First-principles data

DFT (PBE) run on W2Ag (space group No. 69), ε_[100] = -0.75%, uniaxial finished: average DOS within approximately ±0.2 eV of the Fermi level = 0.727 states/eV per atom, Fermi-surface average of vF = 4.914 10⁵ m/s, ΔE vs. the undeformed cell = 0.627 meV/atom, uniaxial tensile stress (negative in compression) = -1.343 GPa
DFT (PBE) run on BiTe (bismuth monotelluride) (space group No. 166), (0001) biaxial strain, ε∥ = +2.25%, ε⊥ = 0 finished: average DOS within approximately ±0.2 eV of the Fermi level = 0.661 states/eV per atom
DFT (PBE) run on MnP-type FeAs (space group Pnma), +2.4% biaxial strain in the (010) plane, other dimensions held (remark: doubtful) finished: average DOS within approximately ±0.2 eV of the Fermi level = 0.255 states/eV per atom, ΔE vs. the undeformed cell = 14.92 meV/atom
DFT (PBE) run on W2Ni3Co3 (space group No. 38), using the W2Rh3Co3 cell parameters finished: average DOS within approximately ±0.2 eV of the Fermi level = 0.879 states/eV per atom, spin polarization around the Fermi energy = 8.00 %, largest atomic spin magnetic moment = 0.362 Bohr magnetons
DFT (PBE) run on Mg2TlAl (space group F-43m) finished: average DOS within approximately ±0.2 eV of the Fermi level = 0.419 states/eV per atom
vdW-DF-C09 run on orthorhombic nickel germanide (space group No. 62), (001) biaxial strain, ε∥ = +3%, ε⊥ = 0 finished: average DOS within approximately ±0.2 eV of the Fermi level = 0.325 states/eV per atom, ΔE vs. the undeformed cell = 24.98 meV/atom, half-trace of the in-plane stress tensor (compression negative) = 8.816 GPa
DFT (PBE) run on ZrWN2 (space group R-3m) finished: average DOS within approximately ±0.2 eV of the Fermi level = 0.469 states/eV per atom, Fermi-surface average of vF = 6.097 10⁵ m/s
r2SCAN meta-GGA run on LaCd4 (space group No. 139) finished: average DOS within approximately ±0.2 eV of the Fermi level = 0.706 states/eV per atom